First-principles data

Q: What does PET-OMat-S (machine-learned potential) give for ordered Zr0.125Ti0.875N (C2/m) (+0.5% equibiaxial strain in (001))?
A: The mean atomic volume is 10 Å3/atom.

Task: estimate the r2SCAN meta-GGA result for AgBiO2 (R-3m).
Answer: mean atomic volume 18 Å3/atom

Q: What does rSCAN give for Cr2NbMoN4 (P3m1)?
A: The computed bandgap is 0.0 eV.

Task: estimate the GGA-PBEsol result for a nanosheet of SnTiS2Se2 (remark: doubtful).
Answer: work function 5.8 eV